Calculated properties

stannite Cu2CdGeSe4 in I-42m; PBE0+SOC; calculated smallest direct gap 1.486 eV [observed: band gap 1.2 eV (α, stannite type)]